Simulation summary

Task: estimate the r²SCAN result for Cr at the Σ13 (31-40)[0001] STGB in hcp Ru (lowest-energy site, one solute atom per 0.83 nm²).
Answer: nearest Ru neighbor distance of the Cr solute 2.33 angstrom, q_Bader of the Cr solute 0.80 e, magnetic moment of the Cr solute (Hirshfeld) 0.91 Bohr magnetons and Cr solute Voronoi volume 13.3 Å³